Calculated properties

AuAs3 (space group Pmm2, orthorhombic) / DFT (r2SCAN) / hyperbolic window width: 0.00 eV / mean imaginary part of the interband dielectric function from 800 to 2500 nm: 52
Zr2TiBi (space group P4/mmm, tetragonal) / DFT (r2SCAN) / ⟨q_Bader⟩(Zr): 0.53 e / ⟨q_Bader⟩(Ti): 0.32 e / ⟨q_Bader⟩(Bi): -1.38 e